crystal	case	functional	remark	result
parallel bilayer of H-MoTe2 with its upper layer shifted 5/12 of the cell's long diagonal from AbA AbA stacking	under a vertical pressure of 1 GPa, sites lettered from the bottom, anions in capitals, AbA BcB is at 1/3	r²SCAN+rVV10	not checked against measurements	enthalpy relative to AbA BcB stacking 15.38 meV per unit cell; interlayer gap Δz between the interfacial atomic planes 3.485 Å; change in electrostatic potential from the bottom vacuum to the top vacuum -43.9 mV
stack of two identically oriented 1H-MoSe$_{2}$ monolayers with no lateral offset	out-of-plane pressure of 1 GPa, stacking labeled bottom to top, anions in uppercase	rev-vdW-DF2	not checked against measurements; sensitive to the choice of valence shells	enthalpy relative to AbA BcB stacking 112.67 meV per unit cell; interlayer gap Δz between the interfacial atomic planes 3.645 Å
a parallel bilayer of WS2 in AbA AbA stacking	under a vertical pressure of 1 GPa, sites lettered from the bottom, anions in capitals	r²SCAN+rVV10	not checked against measurements	enthalpy relative to AbA BcB stacking 96.56 meV per unit cell; interlayer gap Δz between the interfacial atomic planes 3.573 Å